DFT results

1. clean (001) surface of monoclinic HfO2, ordered monolayer of the phosphonic acid C6H7O3P (R-PO(OH)2 → RPO3H* + H*, R = phenyl, H* on a surface anion), 3.79 molecules per nm², 2 per cell: r2SCAN+rVV10 on rev-vdW-DF2 geometries (remark: this kind of calculation missed its lab check; such changes were mostly too negative; includes a rearrangement of the surface) change in work function after coating, taken as the vacuum-level step with band bending neglected -1.78 eV
2. clean (001) surface of monoclinic WO3, ordered monolayer of the alcohol C12H26O (R-OH → RO* + H*, R = dodecyl, H* on a surface anion), 3.69 molecules per nm², 2 per cell: optB88-vdW on rev-vdW-DF2 geometries (remark: this kind of calculation missed its lab check; such changes were mostly too negative; protons moved, so the layer isn't quite the equation's product) change in work function after coating, taken as the vacuum-level step with band bending neglected -2.00 eV
3. pristine (111) facet of Cu, ordered monolayer of the phosphonic acid C11H25O3P (R-PO(OH)2 → RPO3H* + ½ H2, R = undecyl), 5.21 molecules per nm², 2 per cell: r2SCAN+rVV10 on rev-vdW-DF2 geometries (remark: this kind of calculation missed its lab check; such changes were mostly too negative) work function difference (coated minus uncoated) -1.12 eV
4. pristine (110) facet of W, ordered monolayer of the thiol C11H24S (R-SH → RS* + ½ H2, R = undecyl), 4.72 molecules per nm², 1 per cell: rev-vdW-DF2 (remark: this kind of calculation missed its lab check; such changes were mostly too negative) work function difference (coated minus uncoated) -2.05 eV
5. hydroxylated α-Al2O3(0001) surface with 15.3 bridging OH groups per nm², ordered monolayer of the silanetriol C6H8O3Si (O-H* + R-Si(OH)3 → O-Si(OH)2R* + H2O, R = phenyl), 3.41 molecules per nm², 2 per cell: BEEF-vdW on rev-vdW-DF2 geometries (remark: this kind of calculation missed its lab check; such changes were mostly too negative; the silanes aren't cross-linked) change in work function after coating, taken as the vacuum-level step with band bending neglected 0.34 eV
6. pristine (110) facet of Mo, ordered monolayer of the thiol C11H22S (R-SH → RS* + ½ H2, R = undec-10-enyl), 3.58 molecules per nm², 1 per cell: optB88-vdW on rev-vdW-DF2 geometries (remark: this kind of calculation missed its lab check; such changes were mostly too negative; noisy by about 0.05 eV) work function difference (coated minus uncoated) -1.30 eV
7. bare Ru(0001), ordered monolayer of the alcohol C4H10O (R-OH → RO* + ½ H2, R = butyl), 5.29 molecules per nm², 1 per cell: BEEF-vdW on rev-vdW-DF2 geometries (remark: this kind of calculation missed its lab check; such changes were mostly too negative) work function difference (coated minus uncoated) -2.04 eV
8. pristine (111) facet of Au, ordered monolayer of the phosphonic acid C8H19O3P (R-PO(OH)2 → RPO3H* + ½ H2, R = octyl), 4.58 molecules per nm², 1 per cell: optB88-vdW on rev-vdW-DF2 geometries (remark: this kind of calculation missed its lab check; such changes were mostly too negative; noisy by about 0.05 eV; without the herringbone reconstruction) work function difference (coated minus uncoated) -1.13 eV
9. bare Co(0001), ordered monolayer of the thiol C12H23F3S (R-SH → RS* + ½ H2, R = 12,12,12-trifluorododecyl), 3.17 molecules per nm², 1 per cell: r2SCAN+rVV10 on rev-vdW-DF2 geometries (remark: this kind of calculation missed its lab check; such changes were mostly too negative) work function difference (coated minus uncoated) -1.01 eV
10. clean (111) facet of Cu2O, ordered monolayer of the sulfonic acid C4H10O3S (R-SO3H → RSO3* + H*, R = butyl, H* on a surface anion), 3.23 molecules per nm², 1 per cell: rev-vdW-DF2 (remark: this kind of calculation missed its lab check; such changes were mostly too negative; a non-stoichiometric surface may be more stable; includes a rearrangement of the surface) change in work function after coating, taken as the vacuum-level step with band bending neglected -0.85 eV